At the r²SCAN+rVV10 level, C$_4$H$_{12}$Cu$_3$N$_{20}$ (space group P$\bar{1}$) shows an electron effective mass along a direction 6° from [101] of 5.4 m₀ and an electron effective mass along a direction 13° from [110] of 9.5 m₀.
According to r²SCAN, Y2IrCuC (space group P4/mmm) has a modulus of elasticity in shear of 64.1 GPa, a Young's modulus of 164 GPa, a Poisson ratio of 0.28, a theoretical density of 7.89 g/cm3, a bulk modulus (K) of 116 GPa and a universal anisotropy of 2.2.